Simulation summary

MnNi5Rh4 (C2/m) / DFT (r2SCAN) / Ni–Rh nearest-neighbor distance: 2.50 Å / Mn–Ni nearest-neighbor distance: 2.60 Å
Se3 Te2 Tl2 (C2/m) / r2SCAN+rVV10 / Te–Se nearest-neighbor distance: 2.67 Å / Tl–Se nearest-neighbor distance: 3.18 Å
Ga2 Ni1 Pd4 Zn1 (P4/mmm) / DFT (r2SCAN) / Ni–Pd nearest-neighbor distance: 2.62 Å / Pd–Ga nearest-neighbor distance: 2.62 Å / Pd–Zn nearest-neighbor distance: 2.63 Å
LaWBO6 (P21) / DFT (r2SCAN) / B–O nearest-neighbor distance: 1.33 Å / W–O nearest-neighbor distance: 1.77 Å / La–O nearest-neighbor distance: 2.43 Å
C2 Ga1 Hf4 Mg1 (P-6m2) / DFT (r2SCAN) / Hf–C nearest-neighbor distance: 2.26 Å / Hf–Ga nearest-neighbor distance: 2.94 Å / Mg–Hf nearest-neighbor distance: 3.28 Å
Cu2PaF8 (I-42m) / DFT (r2SCAN) / Cu–F nearest-neighbor distance: 2.01 Å / Pa–F nearest-neighbor distance: 2.16 Å
Cu12 Mo3 O36 S5 (Pm) / DFT (r2SCAN) / S–O nearest-neighbor distance: 1.47 Å / Mo–O nearest-neighbor distance: 1.74 Å / Cu–O nearest-neighbor distance: 1.87 Å
Br2 I1 Rb1 (P6_3/mmc) / r2SCAN+rVV10 / I–Br nearest-neighbor distance: 2.72 Å / Rb–Br nearest-neighbor distance: 3.42 Å
PrCu2In (Fm-3m) / DFT (r2SCAN) / Cu–In nearest-neighbor distance: 2.93 Å / Pr–Cu nearest-neighbor distance: 2.93 Å
Pb3(SeO3)2Cl2 (C2/c) / DFT (r2SCAN) / Se–O nearest-neighbor distance: 1.68 Å / Pb–O nearest-neighbor distance: 2.47 Å / Pb–Cl nearest-neighbor distance: 2.96 Å
Ba5Nb5O14 (P2/m) / DFT (r2SCAN) / Nb–O nearest-neighbor distance: 2.03 Å / Ba–O nearest-neighbor distance: 2.86 Å
In1 Sb1 V6 (Pm-3) / DFT (r2SCAN) / distance between nearest vanadium atoms: 2.49 Å / V–Sb nearest-neighbor distance: 2.80 Å / V–In nearest-neighbor distance: 2.81 Å
Cr1 F6 Pa1 (I4/mmm) / r2SCAN+U / Cr–F nearest-neighbor distance: 1.97 Å / Pa–F nearest-neighbor distance: 2.19 Å
Mg6 Sc1 Y3 (P2_1/m) / DFT (r2SCAN) / Sc–Mg nearest-neighbor distance: 3.08 Å / distance between nearest magnesium atoms: 3.14 Å / Y–Mg nearest-neighbor distance: 3.20 Å
Cu1 Ga2 Y2 (C2/m) / DFT (r2SCAN) / Cu–Ga nearest-neighbor distance: 2.48 Å / Y–Cu nearest-neighbor distance: 3.02 Å / Y–Ga nearest-neighbor distance: 3.02 Å
La2Ir4Ge3As (P-4m2) / DFT (r2SCAN) / Ir–As nearest-neighbor distance: 2.48 Å / Ir–Ge nearest-neighbor distance: 2.48 Å / La–Ge nearest-neighbor distance: 3.25 Å